First-principles data

r2SCAN+rVV10 run on C6H4Br2S3 in P21/c, #14 finished: mean electron effective mass = 4.30 m_e
r2SCAN+rVV10 run on C6H9F6NdO9 in P-1, #2 finished: mean electron effective mass = 3.00 m_e
DFT-r2SCAN run on SnSi2S6 in C2/c, #15 finished: mean electron effective mass = 1.10 m_e
r2SCAN+rVV10 run on C4H4CoN2O6V2 in C2/c, #15 finished: mean electron effective mass = 7.50 m_e
r2SCAN+rVV10 run on Cs3TiTe3 in C2/m, #12 finished: mean electron effective mass = 1.00 m_e
r2SCAN+U+rVV10 run on K2WBr6 in I4/m, #87 finished: mean electron effective mass = 1.30 m_e
r2SCAN+U run on K2CrCl3F in Immm, #71 finished: mean electron effective mass = 2.80 m_e
r2SCAN+rVV10 run on RbTlCaCl6 in P312, #149 finished: mean electron effective mass = 1.10 m_e
r2SCAN+rVV10 run on C8H8CoN4O2S2 in P21/c, #14 finished: mean electron effective mass = 6.40 m_e
r2SCAN+rVV10 run on Cs2FeAlSe4 in C2, #5 finished: mean electron effective mass = 24.00 m_e
DFT-r2SCAN run on CaC2 in Immm finished: mean electron effective mass = 0.64 m_e
r2SCAN+rVV10 run on C12H6O3 in C2/c, #15 finished: mean electron effective mass = 4.50 m_e